Simulation summary

When the (111) surface of cubic indium monotelluride (InTe) (Fm-3m) is calculated with DFT-r2SCAN, the WF is 4.1 eV.
When the (103) surface of Sc4Rh3Ir (I4/mmm) is calculated with DFT-r2SCAN, the WF is 3.4 eV.
When the (013) surface of orthorhombic MgSb2 (magnesium antimonide) (Immm) is calculated with r²SCAN+rVV10, the WF is 4.6 eV.
We ran DFT-r2SCAN on the (11-21) surface of trigonal RbZn2Sb2 (rubidium zinc antimonide) (P-3m1) and found that its WF is 3.1 eV.